First-principles data

Q: What does DFT-PBEsol give for Heusler LiNi2Ge (Fm-3m)?
A: The average DOS within approximately ±0.4 eV of the Fermi level is 0.584 states/eV per atom.

Q: What does r2SCAN+SOC give for a (10-10)-oriented hexagonal SnHgCa surface (P6₃mc, no. 186) (4.2 Å thin film)?
A: The E_vac − EF is 3.65 eV.

Task: estimate the DFT-r2SCAN result for a neutral Ga-on-Zn antisite in Zn2Ga3Al6 (R-3m) (44-atom cell).
Answer: maximum host-atom displacement 0.035 angstrom

Q: What does DFT-HSE06 give for a Mo-on-Zn substitution in tetragonal ZnTa₂O₆ (zinc tantalate) (P4₂/mnm, no. 136) (1/4 substitution) (remark: doubtful: two programs disagree under PBEsol)?
A: The maximum site-projected spin moment is 1.402 μ_B.

Q: What does DFT-HSE06 give for the (101) surface of V5Cr4Zn (P4/mmm) (8.6 Å film)?
A: The average DOS within approximately ±0.2 eV of the Fermi level is 0.570 states/eV per atom.

Task: estimate the r2SCAN+rVV10 result for a neutral vacancy on the Br sublattice (5-fold site) in orthorhombic SnNa₂Br₄ (Cmmm, no. 65) (28-atom supercell, elemental reference states).
Answer: ΔEf 3.59 eV

Task: estimate the DFT-r2SCAN result for a neutral N interstitial in TaNb8 (I4/mmm) (27-atom cell).
Answer: maximum host-atom displacement 0.388 angstrom

Q: What does DFT-PBEsol give for MgNiO3 (Pnma)?
A: The cell volume per atom is 8.8 Å^3/atom.